Simulation summary

Si(100)-(2×1), with one OH and one H on each dimer, and every OH on the same side of the row, band of the umbrella of CH3 bonded to Si (3 modes per cell) at the reacting site after the step O-H* + SiMe3(NMe2) → O-SiMe3* + HNMe2, 1.2 nm² cell | rev-vdW-DF2 (remark: not checked against measurements; the product may have lower forms) | infrared band strength per cell for out-of-plane polarisation: 16 km/mol
α-cristobalite SiO₂(101) slab bearing 4.9 single silanols (≡Si-OH) per square nanometer of surface, band of the umbrella of CH3 bonded to N (2 modes per cell) at the reacting site after the step O-Hf(C5H5)(NMe2)2* → O-HfH(C5H5)(NMe2)* + MeN=CH2 (earlier: HfCp(NMe2)3 binds at O-H and loses NMe2 as HNMe2), cell area 1.6 nm² | PBEsol (remark: not checked against measurements; the product may have lower forms) | infrared band strength per cell for out-of-plane polarisation: 1.6 km/mol
clean (0001) surface of the β polymorph of Si₃N₄, band of the C-H stretch of CH2 bonded to C and N (the 3rd highest in wavenumber of 3 such; one mode per cell) at the reacting site after the step Hf(NEtMe)4 → Hf(NEtMe)3* + NEtMe*, cell area 1.5 nm² | rev-vdW-DF2 (remark: not checked against measurements; the product may have lower forms) | infrared band strength per cell for out-of-plane polarisation: 6.8 km/mol
hydroxylated α-Al₂O₃(0001) with a bridging OH density of 15.3 nm⁻², band of the Si-N stretch of N bonded to two C and Si (one mode per cell) at the reacting site after the step O-H* + SiMe2(NMe2)2 → O-SiMe2(NMe2)* + HNMe2, cell area 1.4 nm² | rev-vdW-DF2 (remark: not checked against measurements; the product may have lower forms) | infrared band strength per cell for out-of-plane polarisation: 0.2 km/mol
hydroxylated m-HfO₂(001) (7.6 μ-OH per nm²), band of the O-H stretch of hydrogen-bonded OH bonded to two Hf (the higher in wavenumber of 2 such; one mode per cell) at the reacting site after the step O-H* + HfCl4 → O-HfCl3* + HCl, cell area 1.1 nm² | r2SCAN+rVV10 (remark: not checked against measurements; the product may have lower forms) | infrared band strength per cell for out-of-plane polarisation: 4.5 km/mol